Calculated properties

rev-vdW-DF2 run on NbF5 [P4/n], at 4.5 GPa finished: CBM effective mass = 2.52 mₑ
r2SCAN+rVV10 run on C4H8N2S2 [C2/c], at 4 GPa finished: CBM effective mass = 1.66 mₑ
DFT-r2SCAN run on cubic BaMgYTaO6 [F-43m] finished: CBM effective mass = 0.73 mₑ
DFT-r2SCAN run on rhombohedral In3Al4P4As3 [R3m], P = 3 GPa finished: CBM effective mass = 0.35 mₑ
DFT (LDA) run on ScGe3O6H3 [R3m] finished: CBM effective mass = 0.84 mₑ
DFT-PBEsol run on tetragonal K2NaSbO4 [I-4] finished: CBM effective mass = 0.48 mₑ
revTPSS run on Rb4Te3Se [Pm] finished: CBM effective mass = 0.85 mₑ
DFT-PBEsol run on tetragonal Ac2HfN2S2 [I4/mmm], under uniaxial strain of +3% in the [001] direction, other dimensions fixed finished: CBM effective mass = 0.41 mₑ
mTASK run on C4H10 [P21/c] finished: CBM effective mass = 2.05 mₑ
DFT-HSE06 run on tetragonal RbMgAuTe2 [I-4m2] finished: CBM effective mass = 0.16 mₑ
DFT (LDA) run on monoclinic C2N2O6S2 [C2/c] (remark: doubtful) finished: CBM effective mass = 3.94 mₑ
r2SCAN+rVV10 run on TlNbOBr4 [C2], +1.6% biaxial strain in the (010) plane (remark: doubtful: the k-points may have missed a band edge, or a crossing of bands) finished: CBM effective mass = 0.92 mₑ
DFT-r2SCAN run on orthorhombic BeCd2SSe2 [Imm2] finished: CBM effective mass = 0.16 mₑ
DFT-PBEsol run on monoclinic CdC2N2S2 [C2/c] finished: CBM effective mass = 1.19 mₑ
MS1 run on BaCaHf2O6 [Fm-3m] finished: CBM effective mass = 0.49 mₑ
DFT-r2SCAN run on tetragonal BaCuSeF [P4/nmm] finished: CBM effective mass = 0.42 mₑ
DFT-r2SCAN run on monoclinic Cd3S2Te [Cm], under biaxial strain of +4.5% in the (001) plane finished: CBM effective mass = 0.12 mₑ
DFT-r2SCAN run on Si2N2O [Cmc21], +2.4% shear strain between [100] and [010] finished: CBM effective mass = 0.46 mₑ
HSE06+D3(BJ) run on monoclinic Bi4SSeTe4 [Cm] finished: CBM effective mass = 0.16 mₑ
DFT-r2SCAN run on monoclinic C4H5F2NO2 [P21/c], P = 1.5 GPa finished: CBM effective mass = 3.04 mₑ
HSEsol run on monoclinic CH7P7O4 [Pc], P = 1.5 GPa (remark: doubtful) finished: CBM effective mass = 2.20 mₑ
r2SCAN+D3(BJ) run on triclinic C10H8Cl2CuI2N2 [P-1], under uniaxial strain of +1.5% in the [100] direction, other dimensions fixed (remark: doubtful) finished: CBM effective mass = 3.19 mₑ
rVV10 run on triclinic C3H6N8 [P-1], P = 1 GPa (remark: doubtful) finished: CBM effective mass = 4.32 mₑ
rev-vdW-DF2 run on monoclinic RhTeCl [C2/m], strained +2.4% in shear between [001] and [010] (remark: doubtful) finished: CBM effective mass = 0.42 mₑ